{"formula": "Y interstitial in a-In2O3", "case": "charge state q = +3, electron chemical potential at midgap, average over the cells' most stable sites", "xc": "HSE06 on r²SCAN geometries", "remark": "not checked against measurements; a learned potential made the glass", "solution energy (against a free Y atom) [eV]": -13.41}
{"formula": "rhodium silicide", "sg": "Pnma", "case": "ruthenium incorporated on the rhodium sublattice, chemical potentials bounded by the elemental phases or spontaneous vacancy formation, competing compounds not considered", "xc": "optB86b-vdW on r²SCAN geometries", "remark": "not checked against measurements", "solution energy (Rh-rich, Ru from bulk Ru) [eV]": 0.52, "solution energy (Si-rich, Ru from bulk Ru) [eV]": -1.05}
{"formula": "Ir interstitial in a-Ga2O3", "case": "charge state q = -1, electron chemical potential at midgap, average over the cells' most stable sites", "xc": "HSE06 on r²SCAN geometries", "remark": "not checked against measurements; a learned potential made the glass; charge or spin leaves the guest in some cells; an electronic state is unsure", "solution energy (against a free Ir atom) [eV]": -1.75}
{"formula": "rhodium aluminide", "sg": "Pm-3m", "case": "copper incorporated on the rhodium sublattice, chemical potentials bounded by the elemental phases or spontaneous vacancy formation, competing compounds not considered", "xc": "r2SCAN meta-GGA", "remark": "not checked against measurements", "solution energy (Rh-rich, Cu from bulk Cu) [eV]": 1.95, "solution energy (Al-rich, Cu from bulk Cu) [eV]": 0.17}
{"formula": "Ca interstitial in a-Si2N2O", "case": "charge state q = +2, electron chemical potential at midgap, average over the cells' most stable sites", "xc": "PBEsol on r²SCAN geometries", "remark": "not checked against measurements; a learned potential made the glass; the guest binds to a flaw of the glass in some cells", "solution energy (against bulk Ca) [eV]": -1.71, "solution energy (against a free Ca atom) [eV]": -3.82}
{"formula": "zirconium carbide", "sg": "Fm-3m", "case": "platinum in an interstitial position", "xc": "optB86b-vdW on r²SCAN geometries", "remark": "not checked against measurements; it pushes an atom of C off its site", "solution energy (against bulk Pt) [eV]": 5.93}
{"formula": "TiSi2", "sg": "Cmcm", "case": "Mo on Ti's site, rich limits set by the pure elements or spontaneous vacancies, ignoring other compounds", "xc": "PBEsol on r²SCAN geometries", "remark": "not checked against measurements", "solution energy (Ti-rich, Mo from bulk Mo) [eV]": 1.29, "solution energy (Si-rich, Mo from bulk Mo) [eV]": -0.73}
{"formula": "an extra Rh atom in densified amorphous SiO2", "case": "charge +2, Fermi level at mid-gap, mean over cells' lowest sites", "xc": "r2SCAN meta-GGA", "remark": "not checked against measurements; the glass is a bond-switching model", "solution energy (against bulk Rh) [eV]": 5.48, "solution energy (against a free Rh atom) [eV]": 0.07}
{"formula": "molybdenum disilicide", "sg": "I4/mmm", "case": "indium incorporated on the silicon sublattice, chemical potentials bounded by the elemental phases or spontaneous vacancy formation, competing compounds not considered", "xc": "RPBE on r²SCAN geometries", "remark": "not checked against measurements; may not be converged with the cell's size", "solution energy (Mo-rich, In from bulk In) [eV]": 1.67, "solution energy (Si-rich, In from bulk In) [eV]": 2.36}
{"formula": "TaN", "sg": "P-62m", "case": "interstitial Ge", "xc": "r2SCAN meta-GGA", "remark": "not checked against measurements; may not be converged with the cell's size; it pushes an atom of N off its site", "solution energy (against bulk Ge) [eV]": 7.68}
{"formula": "Nb2N", "sg": "P-31m", "case": "interstitial Ir", "xc": "optB86b-vdW on r²SCAN geometries", "remark": "not checked against measurements; a lower, disordered structure isn't counted", "solution energy (against bulk Ir) [eV]": 5.81}
{"formula": "one extra La atom in porous carbon-doped silicon oxide (SiCOH) with two methyl groups for each three Si", "case": "charge state q = +2, electron chemical potential at midgap, average over the cells' most stable sites", "xc": "PBEsol on r²SCAN geometries", "remark": "not checked against measurements; the glass is a bond-switching model", "solution energy (against bulk La) [eV]": 1.10, "solution energy (against a free La atom) [eV]": -3.64}
{"formula": "NbAl3", "sg": "I4/mmm", "case": "In on Al's site, the lowest of the inequivalent sites, rich limits set by the pure elements or spontaneous vacancies, ignoring other compounds", "xc": "RPBE on r²SCAN geometries", "remark": "not checked against measurements", "solution energy (Nb-rich, In from bulk In) [eV]": 0.52, "solution energy (Al-rich, In from bulk In) [eV]": 1.08}
{"formula": "OsAl", "sg": "Pm-3m", "case": "interstitial I, most stable site, I takes a site of Al and pushes that atom out, I next to 8 Os and 7 Al, host Al displaced off the lattice sites, I taken from HI with release of H2", "xc": "PBEsol on rescaled r²SCAN geometries", "remark": "not checked against measurements; the lowest interstitial has a host atom off its site, which may take a high barrier to reach; the small cell strains the interstitial, raising its energy", "solution energy (without zero-point energy) [eV]": 9.75, "solution energy (with zero-point energy from r2SCAN) [eV]": 9.77}
{"formula": "interstitial Ta in a-SiN:H with 20 at.% H", "case": "charge state q = +3, electron chemical potential at midgap, average over the cells' most stable sites", "xc": "DD-PBE0 on r²SCAN geometries", "remark": "not checked against measurements; the glass is a bond-switching model; the glass settled further in some cells", "solution energy (against a free Ta atom) [eV]": -3.19}
{"formula": "Ti interstitial in a-W64B20N16", "case": "largest-void insertion with ionic relaxation, mean of the per-site values", "xc": "RPBE on r²SCAN geometries", "remark": "not checked against measurements; a learned potential made the glass; the glass settled further at some sites", "solution energy (against bulk Ti) [eV]": -0.79}
{"formula": "RuTi", "sg": "Pm-3m", "case": "F trapped at a vacancy of Ti, F next to 1 Ru and 4 Ti, one Ru atom moved from its own site to a site of Ti, including the vacancy's formation, F taken from F2 gas, removed Ti referred to the pure element", "xc": "r2SCAN meta-GGA", "remark": "not checked against measurements", "solution energy (without zero-point energy) [eV]": 2.23, "solution energy (with zero-point energy) [eV]": 2.25}
{"formula": "Co interstitial in a-Y2Si2O7", "case": "charge state q = +1, electron chemical potential at midgap, average over the cells' most stable sites", "xc": "PBEsol on r²SCAN geometries", "remark": "not checked against measurements; a learned potential made the glass", "solution energy (against bulk Co) [eV]": 2.31, "solution energy (against a free Co atom) [eV]": -3.51}
{"formula": "an extra Ca atom in hydrogenated amorphous silicon carbonitride (SiCN:H) with 21% H", "case": "charge +2, Fermi level at mid-gap, mean over cells' lowest sites", "xc": "PBEsol on r²SCAN geometries", "remark": "not checked against measurements; the glass is a bond-switching model; the guest binds to a flaw of the glass in some cells; the glass settled further in some cells; this method may prefer other sites", "solution energy (against bulk Ca) [eV]": -1.59, "solution energy (against a free Ca atom) [eV]": -3.70}
{"formula": "niobium diboride", "sg": "P6/mmm", "case": "F at a vacancy trap on the Nb sublattice, F coordinated by 1 B, host B off-site, including the vacancy formation energy, F supplied by HF with H2 given off, μ_Nb of elemental Nb", "xc": "r2SCAN meta-GGA", "remark": "not checked against measurements; the real crystal is probably full of vacancies, unlike this ideal one", "solution energy (without zero-point energy) [eV]": 4.08, "solution energy (with zero-point energy) [eV]": 4.06}
{"formula": "dititanium nitride", "sg": "P4_2/mnm", "case": "indium incorporated on the titanium sublattice", "xc": "RPBE on r²SCAN geometries", "remark": "not checked against measurements", "solution energy (against bulk In and bulk Ti) [eV]": 3.86}
{"formula": "Ir interstitial in a-HfAl2O5", "case": "charge state q = +1, electron chemical potential at midgap, average over the cells' most stable sites", "xc": "DD-PBE0 on r²SCAN geometries", "remark": "not checked against measurements; a learned potential made the glass; the glass settled further in some cells", "solution energy (against a free Ir atom) [eV]": -4.20}
{"formula": "Ru2Al3", "sg": "I4/mmm", "case": "La on Al's site, the lowest of the inequivalent sites", "xc": "PBEsol on r²SCAN geometries", "remark": "not checked against measurements", "solution energy (against bulk La and bulk Al) [eV]": 3.00}
{"formula": "IrSi", "sg": "Pnma", "case": "Nb on Si's site, rich limits set by the pure elements or spontaneous vacancies, ignoring other compounds", "xc": "optB86b-vdW on r²SCAN geometries", "remark": "not checked against measurements", "solution energy (Ir-rich, Nb from bulk Nb) [eV]": 0.03, "solution energy (Si-rich, Nb from bulk Nb) [eV]": 1.33}